Computed values

NbPtSe4 (P2/m)
functional: DFT-LDA
DOS within ~0.2 eV of E_F: 0.568 states/eV per atom

VGeO₄ (Cmmm)
functional: revPBE
DOS within ~0.2 eV of E_F: 0.434 states/eV per atom
spin polarization around the Fermi energy: 97.25 %
maximum site-projected spin moment: 0.994 μB

Ag₃Pd₃Sn₂ (Pmm2)
functional: AM05
DOS within ~0.2 eV of E_F: 0.378 states/eV per atom

ZrTi₂VC₄ (Pmmm), biaxially strained by -3.6% in the (001) plane
functional: PBE+SOC
DOS within ~0.2 eV of E_F: 0.306 states/eV per atom

Mo₂Ir (Fm3̄m)
functional: r²SCAN
DOS within ~0.2 eV of E_F: 0.852 states/eV per atom
mean magnitude of the group velocity on the Fermi surface: 4.018 10⁵ m/s

W₃GeSn₅ (Fmm2)
functional: r²SCAN
DOS within ~0.2 eV of E_F: 0.206 states/eV per atom

MnCo₃PbGe₃ (R3), at the lattice parameters of MnCo₃PbSi₃
functional: optB88-vdW
DOS within ~0.2 eV of E_F: 0.627 states/eV per atom
spin polarization around the Fermi energy: -54.82 %
maximum site-projected spin moment: 1.592 μB

IrPtSi₂ (Pmn2₁)
functional: r²SCAN
DOS within ~0.2 eV of E_F: 0.122 states/eV per atom